With PET-OMat-S (machine-learned potential), we obtain for Sn₇Si₂C [R3m, No. 160] (remark: without LO-TO splitting) a maximum zone-center phonon frequency (no LO-TO splitting) of 520 cm-1.
Calculations on TbYIn₂Al₄ [P4/mmm, No. 123] with DFT-PBEsol (remark: without LO-TO splitting) yield a maximum zone-center phonon frequency (no LO-TO splitting) of 269 cm-1.
With MACE-MPA-0 (machine-learned potential), we obtain for ZrPt₂Si₃ [I4/mmm, No. 139] (remark: without LO-TO splitting) a maximum zone-center phonon frequency (no LO-TO splitting) of 465 cm-1.
Calculations on Bi4SiS4 [Cc] with PET-OMat-S (machine-learned potential) (remark: without LO-TO splitting) yield a maximum zone-center phonon frequency (no LO-TO splitting) of 514 cm-1.
Calculations on Mg₂CdZnS₄ [Cm, No. 8] with PET-MAD-S 1.6 (machine-learned potential) (remark: without LO-TO splitting) yield a maximum zone-center phonon frequency (no LO-TO splitting) of 355 cm-1.
Calculations on MoZrTi₂O₈ [P422, No. 89] with CHGNet 0.3.0 (machine-learned potential) (remark: without LO-TO splitting) yield a maximum zone-center phonon frequency (no LO-TO splitting) of 733 cm-1.
With PET-OMAD-S (machine-learned potential), we obtain for AuAg₂In₄ [C2/m, No. 12] (remark: without LO-TO splitting) a maximum zone-center phonon frequency (no LO-TO splitting) of 161 cm-1.
Calculations on WTi₄ [C2/m, No. 12] with MACE-MPA-0 (machine-learned potential) (remark: without LO-TO splitting) yield a maximum zone-center phonon frequency (no LO-TO splitting) of 208 cm-1.
With PET-MAD-S 1.6 (machine-learned potential), we obtain for Ca₂I₃Br [P3̄m1, No. 164] (remark: without LO-TO splitting) a maximum zone-center phonon frequency (no LO-TO splitting) of 149 cm-1.
Calculations on LiNaBi2Se4 [P2/m] with PET-OMat-S (machine-learned potential) (remark: without LO-TO splitting) yield a maximum zone-center phonon frequency (no LO-TO splitting) of 180 cm-1.
With SevenNet-0 (machine-learned potential), we obtain for Hf₄NiGa [P4/mcc, No. 124] (remark: without LO-TO splitting) a maximum zone-center phonon frequency (no LO-TO splitting) of 247 cm-1.
With PET-OMat-S (machine-learned potential), we obtain for Co5Cu3 [Pmm2] (remark: without LO-TO splitting) a maximum zone-center phonon frequency (no LO-TO splitting) of 280 cm-1.
Calculations on CsBrF2 [P63/mmc] with BLYP (remark: without LO-TO splitting) yield a maximum zone-center phonon frequency (no LO-TO splitting) of 470 cm-1.
With DFT-r2SCAN, we obtain for Mg₃BN₃ [P4/mmm, No. 123] (-0.75% (100) biaxial strain) (remark: without LO-TO splitting) a maximum zone-center phonon frequency (no LO-TO splitting) of 1789 cm-1.
With PET-OMat-S (machine-learned potential), we obtain for TaWIrCo₅ [Amm2, No. 38] (remark: without LO-TO splitting) a maximum zone-center phonon frequency (no LO-TO splitting) of 280 cm-1.
With EAM (force field), we obtain for Zr3Co2Cu [P4/mmm] (remark: without LO-TO splitting) a maximum zone-center phonon frequency (no LO-TO splitting) of 225 cm-1.
Calculations on Cs2Pb2STe2 [C2/m] with MACE-MPA-0+D3(BJ) (machine-learned potential) (remark: without LO-TO splitting) yield a maximum zone-center phonon frequency (no LO-TO splitting) of 202 cm-1.
With PET-OMat-S (machine-learned potential), we obtain for Ca₈Te₃SeH₈ [C2/m, No. 12] (remark: without LO-TO splitting) a maximum zone-center phonon frequency (no LO-TO splitting) of 1012 cm-1.
Calculations on CsRb₃Mg₂Sn₂ [Pm, No. 6] with PET-OMAD-S (machine-learned potential) (remark: without LO-TO splitting) yield a maximum zone-center phonon frequency (no LO-TO splitting) of 304 cm-1.
With SevenNet-l3i5 (machine-learned potential), we obtain for Ag2AlBO4 [I-4] (remark: without LO-TO splitting) a maximum zone-center phonon frequency (no LO-TO splitting) of 885 cm-1.
With DFT-PBEsol, we obtain for Hg3PdGa2Al3 [P-62m] (remark: without LO-TO splitting) a maximum zone-center phonon frequency (no LO-TO splitting) of 249 cm-1.
Calculations on a 2D sheet of CrTe₂ with DFT-PBEsol (remark: without LO-TO splitting) yield a maximum zone-center phonon frequency (no LO-TO splitting) of 230 cm-1.
Calculations on SnMo₂Se₈ [P3̄m1, No. 164] with rVV10 (remark: without LO-TO splitting) yield a maximum zone-center phonon frequency (no LO-TO splitting) of 314 cm-1.
Calculations on FeMnNi₃ [Cmcm, No. 63] with PET-OMat-S (machine-learned potential) (remark: without LO-TO splitting) yield a maximum zone-center phonon frequency (no LO-TO splitting) of 287 cm-1.